Crystal; Symmetry; Case; Theory; Remark; Result
Ga2Mg3Se6; R3; (11-23) surface plane; DFT-r2SCAN; -; surface energy 0.43 J m⁻²
F-43m GaSb(110) on R-3m Sr3P2O8(01-12); -; -; r2SCAN+rVV10; -; "interfacial work of separation 0.425 J m⁻²; minimum interfacial distance 2.00 angstrom; interface dipole potential 1.20 eV"
hexagonal WSe2(0001) with a cubic GaSb(111)A overlayer; -; -; r2SCAN+rVV10 with HSE06 band edges; -; "valence band discontinuity ΔE_v (positive if higher in GaSb) 1.06 eV; conduction band discontinuity ΔE_c (positive if higher in GaSb) 0.255 eV"
tetragonal Ta2Se(001)/cubic Ag2O(100) interface; -; -; r2SCAN+rVV10 with HSE06 band edges; this method failed a lab check: a barrier's change between two metals on one substrate; "n-type SBH 0.165 eV; p-type SBH 0.866 eV"